DFT results

At the harmonic transition-state theory on optB88-vdW//rev-vdW-DF2 level, the reaction Al(CH3O)(CH3)* → Al(CH3O)* + CH3* on Al-terminated Al3Ta(110) (remark: the same calculation in rev-vdW-DF2 missed its lab check on barriers) shows a decadic logarithm of the forward rate coefficient in s⁻¹ at 200 °C of 1.2, a decadic logarithm of the forward rate coefficient in s⁻¹ at 300 °C of 3.1, a decadic logarithm of the forward rate coefficient in s⁻¹ at 400 °C of 4.4 and a log10(k_rev/s⁻¹) at 300 °C, per site at unit coverages of 10.8.
At the harmonic transition-state theory on r2SCAN+rVV10//rev-vdW-DF2 level, the reaction CH2CNHC* → CH2CNC* + H* on Co(0001) (remark: the same calculation in rev-vdW-DF2 missed its lab check on barriers) shows a decadic logarithm of the forward rate coefficient in s⁻¹ at 200 °C of 2.1, a decadic logarithm of the forward rate coefficient in s⁻¹ at 300 °C of 4.0, a decadic logarithm of the forward rate coefficient in s⁻¹ at 400 °C of 5.4 and a log10(k_rev/s⁻¹) at 300 °C, per site at unit coverages of 2.5.
At the harmonic transition-state theory on rev-vdW-DF2 level, the surface reaction Al(CH3)2Br_ads → Al(CH3)2_ads + Br_ads on single-crystal Mo(321) (remark: this method missed its lab check on barriers; the barrier may be too low, as DFT didn't follow the whole path) shows a decadic logarithm of the forward rate coefficient in s⁻¹ at 200 °C of 11.1, a decadic logarithm of the forward rate coefficient in s⁻¹ at 300 °C of 11.3, a decadic logarithm of the forward rate coefficient in s⁻¹ at 400 °C of 11.5, a log10(k_rev/s⁻¹) at 300 °C, per site at unit coverages of 4.4 and a log10 of the reaction probability per incident gas molecule at 300 °C of 0.0.
According to harmonic transition-state theory on RPBE//rev-vdW-DF2, the reaction CH2CHCH* → CHCHCH* + H* on Al/Co-terminated CoAl(110) has a decadic logarithm of the forward rate coefficient in s⁻¹ at 200 °C of 8.2, a decadic logarithm of the forward rate coefficient in s⁻¹ at 300 °C of 9.0, a decadic logarithm of the forward rate coefficient in s⁻¹ at 400 °C of 9.6 and a log10(k_rev/s⁻¹) at 300 °C, per site at unit coverages of 8.3.
According to harmonic transition-state theory on RPBE//rev-vdW-DF2, the reaction CH3CH(CH3)O* + N2H4* → CH3CH(CH3)OH* + NH2NH* on N/Ti-terminated TiN(100) (remark: a lower minimum lies just before the saddle) has a log10 k_fwd (s⁻¹ per site, unit coverages) at 200 °C of 7.1, a log10 k_fwd (s⁻¹ per site, unit coverages) at 300 °C of 7.9 and a log10 k_fwd (s⁻¹ per site, unit coverages) at 400 °C of 8.5.
At the harmonic transition-state theory on rev-vdW-DF2 level, *SiF3CH3 → *SiF2CH3 + *F on NbSi2(10-12) (Si-terminated) (remark: this method missed its lab check on barriers) shows a decadic logarithm of the forward rate coefficient in s⁻¹ at 200 °C of 3.2, a decadic logarithm of the forward rate coefficient in s⁻¹ at 300 °C of 4.7, a decadic logarithm of the forward rate coefficient in s⁻¹ at 400 °C of 5.7, a log10(k_rev/s⁻¹) at 300 °C, per site at unit coverages of 4.8 and a log10 of the reaction probability per incident gas molecule at 300 °C of -8.4.
According to harmonic transition-state theory on r2SCAN+rVV10//rev-vdW-DF2, the reaction CH3NH* → CH2NH* + H* on Al/Ni-terminated NiAl(110) (remark: the same calculation in rev-vdW-DF2 missed its lab check on barriers) has a decadic logarithm of the forward rate coefficient in s⁻¹ at 200 °C of 3.1, a decadic logarithm of the forward rate coefficient in s⁻¹ at 300 °C of 4.7, a decadic logarithm of the forward rate coefficient in s⁻¹ at 400 °C of 5.9 and a log10(k_rev/s⁻¹) at 300 °C, per site at unit coverages of 7.0.
At the harmonic transition-state theory on optB88-vdW//rev-vdW-DF2 level, the reaction Ir(C2H4)(Cp)* → Ir(C2H4)* + (Cp)* on Si-terminated IrSi(011) (axes b < a < c) (remark: the same calculation in rev-vdW-DF2 missed its lab check on barriers) shows a decadic logarithm of the forward rate coefficient in s⁻¹ at 200 °C of 10.5, a decadic logarithm of the forward rate coefficient in s⁻¹ at 300 °C of 10.9, a decadic logarithm of the forward rate coefficient in s⁻¹ at 400 °C of 11.2 and a log10(k_rev/s⁻¹) at 300 °C, per site at unit coverages of 9.3.
At the harmonic transition-state theory on rev-vdW-DF2 level, the surface reaction SiClOCH(CH2N(CH3)2)(CH3)(ads) → SiOCH(CH2N(CH3)2)(CH3)(ads) + Cl(ads) on NiSi(111) (Ni/Si termination) (remark: this method missed its lab check on barriers) shows a decadic logarithm of the forward rate coefficient in s⁻¹ at 200 °C of 7.9, a decadic logarithm of the forward rate coefficient in s⁻¹ at 300 °C of 8.7, a decadic logarithm of the forward rate coefficient in s⁻¹ at 400 °C of 9.3 and a log10(k_rev/s⁻¹) at 300 °C, per site at unit coverages of 2.4.
At the harmonic transition-state theory on optB88-vdW//rev-vdW-DF2 level, *CH3Br → *CH3 + *Br on TaSi2(10-12) (Si-terminated) (remark: the same calculation in rev-vdW-DF2 missed its lab check on barriers) shows a decadic logarithm of the forward rate coefficient in s⁻¹ at 200 °C of 4.6, a decadic logarithm of the forward rate coefficient in s⁻¹ at 300 °C of 6.0, a decadic logarithm of the forward rate coefficient in s⁻¹ at 400 °C of 7.1, a log10(k_rev/s⁻¹) at 300 °C, per site at unit coverages of -8.3 and a log10 of the reaction probability per incident gas molecule at 300 °C of -5.6.
According to harmonic transition-state theory on rev-vdW-DF2, the reaction Rh(acac)2* → Rh(acac)* + acac* on Al/Rh-terminated RhAl(110) (acac: acetylacetonate) (remark: this method missed its lab check on barriers; the barrier may be far too high, as the path may not begin at the reactant's lowest pose) has a decadic logarithm of the forward rate coefficient in s⁻¹ at 200 °C of 3.6, a decadic logarithm of the forward rate coefficient in s⁻¹ at 300 °C of 5.7, a decadic logarithm of the forward rate coefficient in s⁻¹ at 400 °C of 7.1 and a log10(k_rev/s⁻¹) at 300 °C, per site at unit coverages of 0.8.
At the harmonic transition-state theory on rev-vdW-DF2 level, the reaction tmeda* → CH3N(CH2)CH2CH2N(CH3)CH3* + H* on Co/Si-terminated CoSi(100) (tmeda: tetramethylethylenediamine) (remark: this method missed its lab check on barriers) shows a decadic logarithm of the forward rate coefficient in s⁻¹ at 200 °C of 5.9, a decadic logarithm of the forward rate coefficient in s⁻¹ at 300 °C of 7.1, a decadic logarithm of the forward rate coefficient in s⁻¹ at 400 °C of 8.0, a log10(k_rev/s⁻¹) at 300 °C, per site at unit coverages of 8.8 and a log10 of the reaction probability per incident gas molecule at 300 °C of 0.0.
According to harmonic transition-state theory on optB88-vdW//rev-vdW-DF2, the reaction CH3CCH* → CH3CC* + H* on Al-terminated RuAl(100) (remark: the same calculation in rev-vdW-DF2 missed its lab check on barriers; the program warned about an electronic state) has a decadic logarithm of the forward rate coefficient in s⁻¹ at 200 °C of 3.2, a decadic logarithm of the forward rate coefficient in s⁻¹ at 300 °C of 5.0 and a decadic logarithm of the forward rate coefficient in s⁻¹ at 400 °C of 6.2.
At the harmonic transition-state theory on optB88-vdW//rev-vdW-DF2 level, the surface reaction SiH2Cl_ads → SiHCl_ads + H_ads on single-crystal Cu(111) (remark: the same calculation in rev-vdW-DF2 missed its lab check on barriers) shows a decadic logarithm of the forward rate coefficient in s⁻¹ at 200 °C of 10.3, a decadic logarithm of the forward rate coefficient in s⁻¹ at 300 °C of 10.9, a decadic logarithm of the forward rate coefficient in s⁻¹ at 400 °C of 11.3 and a log10(k_rev/s⁻¹) at 300 °C, per site at unit coverages of 11.3.
At the harmonic transition-state theory on rev-vdW-DF2 level, NH(a) + O(a) → OH(a) + N(a) on Ru(10-11) (remark: this method missed its lab check on barriers) shows a log10 k_fwd (s⁻¹ per site, unit coverages) at 200 °C of -1.0, a log10 k_fwd (s⁻¹ per site, unit coverages) at 300 °C of 1.4, a log10 k_fwd (s⁻¹ per site, unit coverages) at 400 °C of 3.1 and a log10(k_rev/s⁻¹) at 300 °C, per site at unit coverages of 5.6.
According to harmonic transition-state theory on r2SCAN+rVV10//rev-vdW-DF2, the reaction Al(CH3CH(CH2)CH3)(acac)* → Al(acac)* + CH3CH(CH2)CH3* on Al/Ir-terminated IrAl(110) (acac: acetylacetonate) (remark: the same calculation in rev-vdW-DF2 missed its lab check on barriers) has a decadic logarithm of the forward rate coefficient in s⁻¹ at 200 °C of 3.7, a decadic logarithm of the forward rate coefficient in s⁻¹ at 300 °C of 5.7, a decadic logarithm of the forward rate coefficient in s⁻¹ at 400 °C of 7.1 and a log10(k_rev/s⁻¹) at 300 °C, per site at unit coverages of 4.8.
At the harmonic transition-state theory on optB88-vdW//rev-vdW-DF2 level, the reaction Rh(acac)(CO)2* → Rh(CH3C(O)CHC(CH2)O)(CO)2* + H* on Rh(111) (acac: acetylacetonate) (remark: the same calculation in rev-vdW-DF2 missed its lab check on barriers) shows a decadic logarithm of the forward rate coefficient in s⁻¹ at 200 °C of 9.6, a decadic logarithm of the forward rate coefficient in s⁻¹ at 300 °C of 10.2, a decadic logarithm of the forward rate coefficient in s⁻¹ at 400 °C of 10.6, a log10(k_rev/s⁻¹) at 300 °C, per site at unit coverages of 6.4 and a log10 of the reaction probability per incident gas molecule at 300 °C of 0.0.
At the harmonic transition-state theory on r2SCAN+rVV10//rev-vdW-DF2 level, SiBrI2* → SiBrI* + I* on C49 TiSi2(021) (Si-terminated, a < c < b setting) (remark: the same calculation in rev-vdW-DF2 missed its lab check on barriers; the surface itself rearranges; an adsorbate has partly split; further bonds break past the saddle) shows a decadic logarithm of the forward rate coefficient in s⁻¹ at 200 °C of 11.0, a decadic logarithm of the forward rate coefficient in s⁻¹ at 300 °C of 11.3 and a decadic logarithm of the forward rate coefficient in s⁻¹ at 400 °C of 11.4.
At the harmonic transition-state theory on r2SCAN+rVV10//rev-vdW-DF2 level, the surface reaction HCOOH_ads → HCOO_ads + H_ads on single-crystal W(110) (remark: the same calculation in rev-vdW-DF2 missed its lab check on barriers) shows a decadic logarithm of the forward rate coefficient in s⁻¹ at 200 °C of 7.8, a decadic logarithm of the forward rate coefficient in s⁻¹ at 300 °C of 8.7, a decadic logarithm of the forward rate coefficient in s⁻¹ at 400 °C of 9.4, a log10(k_rev/s⁻¹) at 300 °C, per site at unit coverages of -3.1 and a log10 of the reaction probability per incident gas molecule at 300 °C of 0.0.
At the harmonic transition-state theory on rev-vdW-DF2 level, the reaction TiBr4* → TiBr3* + Br* on Al-terminated γ-TiAl(110) (remark: this method missed its lab check on barriers) shows a decadic logarithm of the forward rate coefficient in s⁻¹ at 200 °C of 9.0, a decadic logarithm of the forward rate coefficient in s⁻¹ at 300 °C of 9.7, a decadic logarithm of the forward rate coefficient in s⁻¹ at 400 °C of 10.2, a log10(k_rev/s⁻¹) at 300 °C, per site at unit coverages of 11.1 and a log10 of the reaction probability per incident gas molecule at 300 °C of 0.0.
According to harmonic transition-state theory on optB88-vdW//rev-vdW-DF2, the elementary step CH3OH* → CH2OH* + H* on F-covered Ir(111) with 3.9 preadsorbed F atoms per nm² (1.03 nm² surface supercell) (remark: the same calculation in rev-vdW-DF2 missed its lab check on clean surfaces' barriers) has a decadic logarithm of the forward rate coefficient in s⁻¹ at 200 °C of 4.1, a decadic logarithm of the forward rate coefficient in s⁻¹ at 300 °C of 5.6, a decadic logarithm of the forward rate coefficient in s⁻¹ at 400 °C of 6.6 and a log10(k_rev/s⁻¹) at 300 °C, per site at unit coverages of 5.6.
At the harmonic transition-state theory on optB88-vdW//rev-vdW-DF2 level, the dissociation of adsorbed CH3C to adsorbed CH2C and H on Sc/Si-terminated ScSi(010) (unit cell with c < a < b) (remark: the same calculation in rev-vdW-DF2 missed its lab check on barriers) shows a decadic logarithm of the forward rate coefficient in s⁻¹ at 200 °C of 6.0, a decadic logarithm of the forward rate coefficient in s⁻¹ at 300 °C of 7.3, a decadic logarithm of the forward rate coefficient in s⁻¹ at 400 °C of 8.2 and a log10(k_rev/s⁻¹) at 300 °C, per site at unit coverages of 5.6.
According to harmonic transition-state theory on RPBE//rev-vdW-DF2, the reaction CH2CCH2* → CH2CCH* + H* on Al-terminated θ-CuAl2(001) (remark: the surface itself rearranges) has a decadic logarithm of the forward rate coefficient in s⁻¹ at 200 °C of 0.1, a decadic logarithm of the forward rate coefficient in s⁻¹ at 300 °C of 2.4, a decadic logarithm of the forward rate coefficient in s⁻¹ at 400 °C of 4.0, a log10(k_rev/s⁻¹) at 300 °C, per site at unit coverages of 3.7 and a log10 of the reaction probability per incident gas molecule at 300 °C of -3.3.
At the harmonic transition-state theory on optB88-vdW//rev-vdW-DF2 level, SiClF2* → SiF2* + Cl* on Co/Si-terminated CoSi2(110) (remark: the same calculation in rev-vdW-DF2 missed its lab check on barriers; the saddle has no imaginary mode on a rigid slab) shows a decadic logarithm of the forward rate coefficient in s⁻¹ at 200 °C of 10.6, a decadic logarithm of the forward rate coefficient in s⁻¹ at 300 °C of 11.0, a decadic logarithm of the forward rate coefficient in s⁻¹ at 400 °C of 11.3 and a log10(k_rev/s⁻¹) at 300 °C, per site at unit coverages of 11.9.